With B3LYP-D4/C-PCM, we obtain for the second intermediate in the aqueous cleavage of the In-O bond of In(OH)2(H2O)-OIn(OH)2(H2O) (a cluster model of In2O3) by acetic acid (3 further explicit waters, etchant at 1 mol/L, a path on which the metal first binds the new group; at this point: with the bond whole and a new group other than water on the metal) an internuclear distance of the scissile In–O bond to the leaving group of 2.140 Å.
With B3LYP-D4/C-PCM, we obtain for the intermediate in the aqueous cleavage of the In-O bond of In(OH)2(H2O)-OSn(OH)3 (a cluster model of an oxide of In, Ga, Zn or Sn, such as IGZO or ITO) by H2O2 (keeping its O-O bond) (3 further explicit waters, etchant at 1 mol/L, a path on which the metal first binds the new group; at this point: with the bond whole and a new group other than water on the metal) an internuclear distance of the scissile In–O bond to the leaving group of 2.170 Å.